Simulation summary

pristine TiN(100), reaction Mo(CO)6 → Mo(CO)5* + CO* at a full inhibitor layer of iodoethane (bound by EtI → C2H5* + I*; 1.7 per nm²), 1.78 nm² cell by optB88-vdW//r2SCAN+rVV10 (remark: not checked against measurements; its electronic state is in doubt; the inhibitors move aside, over an unknown barrier) → activation barrier from the adsorbed state 0.97 eV, energy change of reaction from isolated reactants to adsorbed products -1.17 eV
clean (110) surface of tungsten, reaction MoCl5 → MoCl4* + Cl* at a full inhibitor layer of butylsilane (bound by SiH3(nBu) → SiC4H11* + ½ H2; 4.7 per nm²), 1.48 nm² cell, gas at 10 Pa by transition-state theory on r2SCAN+rVV10 (remark: not checked against measurements; from a constrained structure, not a true saddle; other bonds change too; the adsorbed precursor is ionized, so this holds only at about one per cell; the inhibitors move aside, over an unknown barrier; the top is only an upper limit; the top may be a constrained point on the way into the layer; with estimated vibrations) → log10 of the prefactor of the reaction from the adsorbed state in s⁻¹ at 400 °C 12.2, base-10 logarithm of the unimolecular rate constant from the adsorbed state in s⁻¹ at 400 °C 4.4
clean (111) surface of copper, reaction Hf(MeCp)2Me2 → Hf(MeCp)2Me* + Me* (Hf(MeCp)2Me2 = dimethylbis(methylcyclopentadienyl)hafnium), 1.48 nm² cell by RPBE//r2SCAN+rVV10 (remark: r2SCAN+rVV10 missed its lab check on barriers) → activation barrier from the adsorbed state 1.54 eV, transition-state energy relative to the separated reactants 2.17 eV
amorphous HfO2 with 6.7 OH per nm², reaction O-H* + Hf(NMe2)4 → O-Hf(NMe2)3* + HNMe2 (Hf(NMe2)4 = tetrakis(dimethylamido)hafnium) at a full inhibitor layer of butyltrihydroxysilane (bound by Si(nBu)(OH)3 + OH* → SiC4H11O3* + H2O; 4.2 per nm²), 1.19 nm² cell by r2SCAN+rVV10 (remark: not checked against measurements; from a constrained structure, not a true saddle; one patch of a glass that a learned potential made; other bonds change too; the reference layer relaxed to a lower form) → transition-state energy relative to the separated reactants 4.93 eV, activation barrier from the adsorbed state 5.68 eV, shift of the transition-state energy by the inhibitor, inhibited less uninhibited surface, each at its best site 6.98 eV
amorphous SiO2 with 4.1 OH per 100 Å² of surface, reaction O-H* + Cu(dmap)2 → O-Cu(dmap)* + Hdmap (Cu(dmap)2 = bis(1-dimethylamino-2-propoxo)copper), 1.45 nm² cell by optB88-vdW//r2SCAN+rVV10 (remark: not checked against measurements; one patch of a glass that a learned potential made; the slab has a lower form) → energy change of reaction from isolated reactants to adsorbed products -1.97 eV, ΔE, separated reactants → separated products -0.88 eV, ΔE_des (gaseous product) 1.08 eV
wurtzite-phase ZnO(0001) hydroxylated to a coverage of 5.6 bridge-bonded OH per nm², MoCl5 adsorbed on a full inhibitor layer of aniline (bound by aniline + OH* → C6H6N* + H2O; 4.9 per nm²), 1.44 nm² cell by r2SCAN+rVV10 (remark: the adsorbed precursor is ionized, so this holds only at about one per cell; the polar slab has an unscreened field) → shortest distance from the molecule's Cl to an inhibitor's H 2.77 Å, vertical position of the precursor's Mo atom relative to the topmost non-hydrogen atom of the unperturbed layer, positive above 2.5 Å, net Bader charge of the adsorbed molecule -0.52 e
clean (0001) surface of ruthenium, reaction Cu(hfac)2 → C10HCuF12O4* + H* (by C-H scission; Cu(hfac)2 = bis(hexafluoroacetylacetonato)copper) at a full inhibitor layer of (dimethylamino)trimethylsilane (bound by SiMe3(NMe2) → SiC5H14N* + ½ H2; 1.9 per nm²), 1.57 nm² cell, gas at 10 Pa by transition-state theory on rev-vdW-DF2//r2SCAN+rVV10 (remark: not checked against measurements; an unconfirmed saddle; assumes that the H is carried off; the adsorbed precursor is ionized, so this holds only at about one per cell; the inhibitors move aside, over an unknown barrier; with estimated vibrations) → base-10 logarithm of the per-site net rate in s⁻¹ at 150 °C, assuming no competing reactions 0.2, base-10 logarithm of the per-site net rate in s⁻¹ at 250 °C, assuming no competing reactions -0.7, base-10 logarithm of the per-site net rate in s⁻¹ at 350 °C, assuming no competing reactions -1.3